{"compound": "Cr(110)/4H-structured SiC(11−20) stack", "method": "r2SCAN+rVV10", "equilibrium interfacial distance d0 [Å]": 1.75}
{"compound": "Ga(010)/zinc blende-structured SiC(110) stack", "method": "r2SCAN+rVV10", "equilibrium interfacial distance d0 [Å]": 1.80}
{"compound": "CuZn(110)/GaPO4(01−12) stack", "method": "r2SCAN+rVV10", "equilibrium interfacial distance d0 [Å]": 2.02}
{"compound": "Au(001)/YF3(111) stack", "method": "r2SCAN+rVV10", "equilibrium interfacial distance d0 [Å]": 2.13}
{"compound": "Na(110)/TiO2-terminated SrTiO3(001) stack", "method": "r2SCAN+rVV10", "equilibrium interfacial distance d0 [Å]": 1.65}
{"compound": "Al(111)/LiF(001) stack", "method": "r2SCAN+rVV10", "equilibrium interfacial distance d0 [Å]": 2.39}
{"compound": "W(110) on GaN(11−20) (wurtzite structure)", "method": "r2SCAN+rVV10", "equilibrium interfacial distance d0 [Å]": 1.96}
{"compound": "Cu(111)/MgAl2O4(001) stack", "method": "r2SCAN+rVV10", "equilibrium interfacial distance d0 [Å]": 2.41}
{"compound": "Pd(111) on B-ended TiB2(0001) (aluminium diboride structure)", "method": "r2SCAN+rVV10", "equilibrium interfacial distance d0 [Å]": 1.94}
{"compound": "Ru(0001)/Cu2O(111) stack", "method": "r2SCAN+rVV10", "equilibrium interfacial distance d0 [Å]": 2.06}
{"compound": "Bi(0001)/LiGaO2(010) stack", "method": "r2SCAN+rVV10", "equilibrium interfacial distance d0 [Å]": 2.36}
{"compound": "Sn(100) on Zr-ended CaZrO3(010) (orthorhombic perovskite structure)", "method": "r2SCAN+rVV10", "equilibrium interfacial distance d0 [Å]": 2.34}